Simulation summary

1. gaseous CdF, name: cadmium monofluoride: ωB97M-V//ωB97X-D3(BJ) Cd(5s) character of the attached electron's orbital at the anion's equilibrium geometry 77 %, F(2p) character of the attached electron's orbital at the anion's equilibrium geometry 13 %, residual weight of the relaxed anion's extra-electron orbital after projecting out the occupied free-atom shells 8 %, root-mean-square orbital radius r_rms of the excess electron (relaxed anion) 2.0 Å